First-principles data

Calculations on neutral hafnium on the gallium site (Hf$_{Ga}$) in rhombohedral ordered HfGa$_{0.5}$Al$_{1.5}$ (space group No. 166) (periodic cell with 24 atoms) with r2SCAN yield an average outward breathing displacement of the defect's nearest neighbours of 0.044 angstrom and a maximum host-atom displacement of 0.050 angstrom.
Calculations on a neutral vanadium vacancy defect (Va$_{V}$) in hexagonal V$_2$AlN (space group No. 194) (periodic cell with 32 atoms) with r2SCAN yield an average outward breathing displacement of the defect's nearest neighbours of -0.018 angstrom and a maximum host-atom displacement of 0.079 angstrom.
Calculations on neutral gallium on the hafnium site (Ga$_{Hf}$) in rhombohedral Hf$_2$Mn$_3$Ga (space group No. 166) (periodic cell with 24 atoms) with PBEsol yield an average outward breathing displacement of the defect's nearest neighbours of -0.025 angstrom and a maximum host-atom displacement of 0.059 angstrom.
With r2SCAN, we obtain for a neutral Cd-on-Hg antisite in HgCdSTe (space group R3m) (28-atom cell) an average outward breathing displacement of the defect's nearest neighbours of -0.024 angstrom and a maximum host-atom displacement of 0.042 angstrom.
Calculations on neutral gallium on the aluminum site (Ga$_{Al}$) (next to 3 P and 1 Sb) in rhombohedral ordered Ga$_{0.6}$Al$_{0.4}$P$_{0.4}$Sb$_{0.6}$ (space group No. 160) (periodic cell with 30 atoms) with r2SCAN yield an average outward breathing displacement of the defect's nearest neighbours of 0.006 angstrom and a maximum host-atom displacement of 0.017 angstrom.
With r2SCAN+D3(BJ), we obtain for a neutral S-on-Se antisite (site 5 of 7) in In8Se7S (space group P3m1) (48-atom cell) an average outward breathing displacement of the defect's nearest neighbours of -0.048 angstrom and a maximum host-atom displacement of 0.049 angstrom.
With r2SCAN, we obtain for a neutral sulfur vacancy defect (v$_{S}$) in rhombohedral ordered ZnS$_{0.5}$Te$_{0.5}$ (space group No. 160) (periodic cell with 28 atoms) an average outward breathing displacement of the defect's nearest neighbours of 0.064 angstrom and a maximum host-atom displacement of 0.771 angstrom.
With r2SCAN, we obtain for a neutral germanium vacancy defect (v$_{Ge}$) (site 1 of 2) in monoclinic GeSi$_2$ (space group No. 10) (periodic cell with 48 atoms) an average outward breathing displacement of the defect's nearest neighbours of -0.185 angstrom and a maximum host-atom displacement of 0.236 angstrom.
With r2SCAN, we obtain for neutral magnesium on the zirconium site (Mg$_{Zr}$) (next to 4 Mg, 2 Sc and 6 Zr) in orthorhombic MgScZr$_2$ (space group No. 25) (periodic cell with 32 atoms) an average outward breathing displacement of the defect's nearest neighbours of 0.019 angstrom and a maximum host-atom displacement of 0.088 angstrom.
Calculations on a neutral aluminum vacancy defect (v$_{Al}$) (next to 10 Al, 1 Cu and 1 Mo) in triclinic MoCuAl$_{10}$ (space group No. 2) (periodic cell with 36 atoms) with r2SCAN yield an average outward breathing displacement of the defect's nearest neighbours of -0.041 angstrom and a maximum host-atom displacement of 0.240 angstrom.
Calculations on a neutral Sb-on-Ga antisite (site 6 of 6) in Ga3AlN2Sb2 (space group P1) (32-atom cell) with r2SCAN (remark: doubtful: the result may have an error that comes from the set-up or the analysis) yield an average outward breathing displacement of the defect's nearest neighbours of 0.021 angstrom.
With r2SCAN, we obtain for neutral titanium on the zirconium site (Ti$_{Zr}$) in tetragonal ordered Hf$_{0.5}$Zr$_{0.5}$TiAs (space group No. 107) (periodic cell with 30 atoms) an average outward breathing displacement of the defect's nearest neighbours of -0.048 angstrom and a maximum host-atom displacement of 0.049 angstrom.